Within r2SCAN+rVV10, the etch step (*Si)SiF3 + Cl(g) → *Si• + SiClF3(g) (Cl• breaking the last Si-Si back bond; once the site has reacted with 2 F2) on Si(100)-(2×1), with one F on each dimer atom (1.18 nm² cell) (remark: this method missed its lab check on barriers; a barrierless path may exist; its electronic state is in doubt; semilocal DFT tends to lower or remove radicals' barriers) is found to have a reverse reaction barrier with the products still adsorbed of 2.82 eV and an effective barrier including desorption, defined as the largest rise from any state to a later state of 0.50 eV.
a single Ti impurity in porous organosilicate glass (SiCOH) with methyl groups numbering two-thirds of the Si atoms (net charge 0, mean of per-cell minimum-energy sites) was studied in DFT-r2SCAN (remark: this method missed its lab check; the glass is a bond-switching model), where its separation of the titanium atom from its closest neighbor equals 1.89 Å.